Compound & Symmetry & System & Functional & Mean outward relaxation of the nearest neighbours around the defect [Å] & Maximum change in position of a host atom [Å] \\
\hline
Cd$_4$ZnS$_4$Se & Cm, No. 8 & neutral vacant cadmium site (site 3 of 4), 30-site supercell & DFT (r2SCAN) & -0.112 & 0.129 \\